Computed values

DFT-r2SCAN predicts that orthorhombic Zn2PtHf (Cmcm, orthorhombic) has a nearest neighbours (Zn–Zn) of 2.52 Å, a nearest neighbours (Pt–Zn) of 2.68 Å and a nearest neighbours (Hf–Pt) of 2.69 Å.
r2SCAN+rVV10 predicts that orthorhombic NpMnSr2Se5 (Cmc21, orthorhombic) has a nearest neighbours (Mn–Se) of 2.43 Å, a nearest neighbours (Np–Se) of 2.77 Å and a nearest neighbours (Sr–Se) of 3.08 Å.